According to r²SCAN+rVV10, CsLuMnSe3 (Cmcm) has a Lu quadrupolar coupling constant C_Q (absolute value) of 686 MHz, a highest ν_NQR(Lu) of 145 MHz, a V_zz at the Mn nucleus of -3.22 ×10²¹ V/m², a (V_xx − V_yy)/V_zz at the Mn site of 0.13, a Mn quadrupolar coupling constant C_Q (absolute value) of 25.7 MHz and a highest ν_NQR(Mn) of 7.68 MHz.

At the r2SCAN level, KLa2RuO6 (P21/c) shows a La quadrupolar coupling constant C_Q (absolute value) of 83.3 MHz, a highest ν_NQR(La) of 16.5 MHz, a V_zz at the Ru nucleus of -3.54 ×10²¹ V/m², a (V_xx − V_yy)/V_zz at the Ru site of 0.36, a Ru quadrupolar coupling constant C_Q (absolute value) of 39.3 MHz and a highest ν_NQR(Ru) of 11.5 MHz.

According to r²SCAN+rVV10, CsCrSe3 (P-1) has a Cr quadrupolar coupling constant C_Q (absolute value) of 25.2 MHz and a highest ν_NQR(Cr) of 12.9 MHz.

According to r²SCAN+rVV10, C8H18N2NiP2S2 (P2_1/c) has a Ni quadrupolar coupling constant C_Q (absolute value) of 49.8 MHz, a highest ν_NQR(Ni) of 25.3 MHz, a V_zz at the P nucleus of -6.55 ×10²¹ V/m², a (V_xx − V_yy)/V_zz at the P site of 0.10, a V_zz at the S nucleus of 21.1 ×10²¹ V/m² and a (V_xx − V_yy)/V_zz at the S site of 0.05.

According to r2SCAN, As2CeLaO2Zn2 (P4mm) has a Zn quadrupolar coupling constant C_Q (absolute value) of 2.34 MHz, a highest ν_NQR(Zn) of 0.653 MHz, a V_zz at the O nucleus of 0.40 ×10²¹ V/m², a (V_xx − V_yy)/V_zz at the O site of 0.23, an O quadrupolar coupling constant C_Q (absolute value) of 0.251 MHz and a highest ν_NQR(O) of 0.074 MHz.

At the r2SCAN level, Gd2Re2Si2B (C2/m) shows a Re quadrupolar coupling constant C_Q (absolute value) of 374 MHz, a highest ν_NQR(Re) of 112 MHz, a V_zz at the Si nucleus of 2.59 ×10²¹ V/m², a (V_xx − V_yy)/V_zz at the Si site of 0.38, a V_zz at the B nucleus of -2.09 ×10²¹ V/m² and a (V_xx − V_yy)/V_zz at the B site of 0.57.

According to r2SCAN, AuGe2SrZn (I-4m2) has a Zn quadrupolar coupling constant C_Q (absolute value) of 8.83 MHz, a highest ν_NQR(Zn) of 2.65 MHz, a V_zz at the Ge nucleus of 4.63 ×10²¹ V/m², a (V_xx − V_yy)/V_zz at the Ge site of 0.67, a Ge quadrupolar coupling constant C_Q (absolute value) of 21.9 MHz and a highest ν_NQR(Ge) of 3.52 MHz.

At the r2SCAN level, InMg14Sc (P4/mmm) shows an In quadrupolar coupling constant C_Q (absolute value) of 20.6 MHz and a highest ν_NQR(In) of 3.44 MHz.

According to r2SCAN, GaIr2Zr2 (Immm) has a Ga quadrupolar coupling constant C_Q (absolute value) of 56.7 MHz and a highest ν_NQR(Ga) of 30.5 MHz.

According to r2SCAN, IrTi3Zr2 (R-3m) has a Ti quadrupolar coupling constant C_Q (absolute value) of 16.7 MHz and a highest ν_NQR(Ti) of 3.50 MHz.

At the r2SCAN level, RbLiInF5 (C2/c) shows a Li quadrupolar coupling constant C_Q (absolute value) of 0.021 MHz, a highest ν_NQR(Li) of 0.012 MHz, a V_zz at the In nucleus of 5.48 ×10²¹ V/m², a (V_xx − V_yy)/V_zz at the In site of 0.68, an In quadrupolar coupling constant C_Q (absolute value) of 102 MHz and a highest ν_NQR(In) of 16.4 MHz.

At the r2SCAN level, LiSbF6 (lithium hexafluoroantimonate) (R-3) shows a Sb quadrupolar coupling constant C_Q (absolute value) of 6.35 MHz, a highest ν_NQR(Sb) of 1.91 MHz, a V_zz at the F nucleus of 16.1 ×10²¹ V/m² and a (V_xx − V_yy)/V_zz at the F site of 0.06.